We ran r2SCAN on rhombohedral ScBiSr2O6 [R-3] and found that its net magnetization is 0.00 Bohr magnetons per atom. When MoRe2Si [Fm-3m] is calculated with r2SCAN, the net magnetization is 0.00 Bohr magnetons per atom. When monoclinic diantimony trioxide [P2_1/c] is calculated with r2SCAN+rVV10, the net magnetization is 0.00 Bohr magnetons per atom. We ran r2SCAN+D4 on orthorhombic cadmium diarsenide [Pna2_1] and found that its net magnetization is 0.00 Bohr magnetons per atom.